hexagonal Y3FeMg5 in P-62m, at the lattice parameters of Y3FeIn5 by DFT-PBEsol => mean density of states in a window of roughly ±0.2 eV centred on E_F 1.245 states/eV per atom, spin polarisation near the Fermi level -16.02 %, maximum spin magnetic moment on a single atom 2.110 μ_B, MCA energy (positive for easy-axis anisotropy) 0.044 meV per atom, E_MCA/V (easy axis positive) 0.310 MJ/m³, μ_orb of the most magnetic element 0.130 μ_B
cubic TiCo5 in F-43m by DFT-PBEsol (remark: doubtful) => mean density of states in a window of roughly ±0.2 eV centred on E_F 1.226 states/eV per atom, spin polarisation near the Fermi level -65.78 %, arithmetic mean of the Voigt and Reuss shear moduli 98.21 GPa, modulus of elasticity (Hill average) 254.9 GPa, C11 318.2 GPa, C12 155.8 GPa
rock-salt AlP by BLYP => mean density of states in a window of roughly ±0.2 eV centred on E_F 0.390 states/eV per atom, Fermi-surface average of v_F 6.055 10⁵ m/s, arithmetic mean of the Voigt and Reuss shear moduli 41.52 GPa, modulus of elasticity (Hill average) 106.0 GPa, C11 138.5 GPa, C12 48.93 GPa
B2 TiRu in Pm-3m by BEEF-vdW => mean density of states in a window of roughly ±0.2 eV centred on E_F 0.279 states/eV per atom, Fermi-surface average of v_F 6.479 10⁵ m/s, arithmetic mean of the Voigt and Reuss shear moduli 108.4 GPa, modulus of elasticity (Hill average) 277.5 GPa, C11 408.6 GPa, C12 111.6 GPa
orthorhombic Sr2AuCd3 in Imm2 by MS-PBEl => mean density of states in a window of roughly ±0.2 eV centred on E_F 0.651 states/eV per atom
Ru3ZnSn2 in P4/mmm, at 9 GPa by DFT-r2SCAN => mean density of states in a window of roughly ±0.2 eV centred on E_F 0.654 states/eV per atom
Ti4N3 in I4/mmm, at 7.5 GPa by DFT-PBEsol => mean density of states in a window of roughly ±0.2 eV centred on E_F 0.518 states/eV per atom
monoclinic Ag3Al5 in Cm, under biaxial strain of +2% in the (001) plane by DFT-PBEsol => mean density of states in a window of roughly ±0.2 eV centred on E_F 0.287 states/eV per atom, E_strained − E_unstrained 6.189 meV per atom, average of the two in-plane principal stresses (tension taken as positive) 2.677 GPa
Zr6CO2 in P-31m by HISS => mean density of states in a window of roughly ±0.2 eV centred on E_F 0.552 states/eV per atom
tetragonal TiTa2Mo5 in I4/mmm, +1.6% strain applied along the [110] axis by DFT-HSE06 => mean density of states in a window of roughly ±0.2 eV centred on E_F 0.607 states/eV per atom
L12 SnNi3 by PBEsol+SOC => mean density of states in a window of roughly ±0.2 eV centred on E_F 0.695 states/eV per atom
monoclinic Mo3Nb7 in C2/m, at the lattice parameters of Ta3Nb7 by HISS => mean density of states in a window of roughly ±0.2 eV centred on E_F 0.910 states/eV per atom
rhombohedral P in R-3m, initial space group R-3m by DFT (LDA) => mean density of states in a window of roughly ±0.2 eV centred on E_F 0.147 states/eV per atom
hexagonal Zr3ReAl3Si2 in P-62m by M06-SX => mean density of states in a window of roughly ±0.2 eV centred on E_F 0.343 states/eV per atom
Ti2Pd3NiGe3 in Amm2, +3% biaxial strain in the (001) plane by DFT-r2SCAN => mean density of states in a window of roughly ±0.2 eV centred on E_F 0.890 states/eV per atom, E_strained − E_unstrained 17.76 meV per atom, average of the two in-plane principal stresses (tension taken as positive) 6.047 GPa
hexagonal Fe6AlGe in P-6m2, NM calculation by DFT-HSE06 => mean density of states in a window of roughly ±0.2 eV centred on E_F 0.713 states/eV per atom
tetragonal Mn2SnGe in I4mm, under biaxial strain of +1% in the (001) plane by r²SCAN+SOC => mean density of states in a window of roughly ±0.2 eV centred on E_F 0.678 states/eV per atom, Fermi-surface average of v_F 1.302 10⁵ m/s, E_strained − E_unstrained 2.475 meV per atom, average of the two in-plane principal stresses (tension taken as positive) 2.562 GPa
hexagonal CoNi3Si2 in P-6m2 by HSE12s => mean density of states in a window of roughly ±0.2 eV centred on E_F 0.378 states/eV per atom
tetragonal ScZrBi in P4/nmm by DFT-HSE06 => mean density of states in a window of roughly ±0.2 eV centred on E_F 0.647 states/eV per atom
orthorhombic MoCoNi2Si5 in Imm2, under biaxial strain of +2% in the (100) plane by DFT (LDA) => mean density of states in a window of roughly ±0.2 eV centred on E_F 0.576 states/eV per atom
anti-NiAs-type NbN, at 1.5 GPa, starting from the NiAs-type structure by WC => mean density of states in a window of roughly ±0.2 eV centred on E_F 0.300 states/eV per atom, Fermi-surface average of v_F 4.590 10⁵ m/s
orthorhombic ZrMo2C2 in Immm by DFT-r2SCAN => mean density of states in a window of roughly ±0.2 eV centred on E_F 0.553 states/eV per atom
trigonal HfZr3Sb2P2 in P3m1, (10-10)-plane biaxial strain: -1.5%, cell clamped out of plane by DFT-r2SCAN => mean density of states in a window of roughly ±0.2 eV centred on E_F 0.231 states/eV per atom, E_strained − E_unstrained 8.827 meV per atom, average of the two in-plane principal stresses (tension taken as positive) -4.654 GPa
trigonal Ge2Ga2S5 in P-3m1, under biaxial strain of -1.2% in the (0001) plane by DFT (LDA) => mean density of states in a window of roughly ±0.2 eV centred on E_F 0.149 states/eV per atom, E_strained − E_unstrained 2.758 meV per atom, average of the two in-plane principal stresses (tension taken as positive) -1.857 GPa